Computed values

Within DFT-r2SCAN, a free-standing 0.88 nm thick (0001) film of NbSi2 (P6222) (4 atomic layers) (remark: this method missed its lab check on elements' work functions) is found to have a work function of 3.99 eV.

O/ScSi(010) (adatom layer, Sc/Si-terminated surface, c < a < b) (1.16 nm² cell) was studied in rev-vdW-DF2 (remark: the surface itself rearranges; the program warned about an electronic state), where its work function Φ at 14.6 nm⁻² equals 4.59 eV and its average Bader charge per adsorbate at a coverage of 14.6 nm⁻² equals -1.45 e.

A freestanding 1.02-nm-thick (100)-oriented thin film of Al3Sc (Pm-3m) (5 atomic layers, both faces Al-terminated, with 6 F atoms/nm² adsorbed in an ordered layer on the top face) was studied in DFT-r2SCAN (remark: this method missed its lab check on elements' work functions), where its (Φ_top + Φ_bottom)/2 equals 4.21 eV.

Within rev-vdW-DF2, the SiH3 adlayer on the Si-terminated Mo5Si3(110) surface (1.01 nm² cell) is found to have a work function Φ at 5.0 nm⁻² of 4.77 eV, an average Bader charge per adsorbate at a coverage of 5.0 nm⁻² of -0.09 e, a work function Φ at 6.0 nm⁻² of 4.76 eV, an average Bader charge per adsorbate at a coverage of 6.0 nm⁻² of -0.06 e, a work function Φ at 7.0 nm⁻² of 4.66 eV and an average Bader charge per adsorbate at a coverage of 7.0 nm⁻² of -0.05 e.